Simulation summary

We ran r²SCAN on BaLa2O4 (Cmcm) and found that its volume is 18.4 Å³ per atom.
We ran SOGGA11 on WMoNiAl (F-43m) (remark: without LO-TO splitting) and found that its ω_max(Γ) is 287 cm^-1.